{"formula": "rhombohedral Ag1 Al1 Au2 Li4", "sg": "R-3m", "xc": "MACE-MPA-0 (machine-learned potential)", "elastic constant C44 [GPa]": 16.09, "Poisson's ratio (Hill average)": 0.364, "longitudinal speed of sound in a polycrystal [km/s]": 3.117, "transverse speed of sound in a polycrystal [km/s]": 1.441, "elastic Debye temperature [K]": 195.3}
{"formula": "InGaV2O8", "sg": "P-3m1", "xc": "PBE+U", "magnetic moment [μB/atom]": 0.00}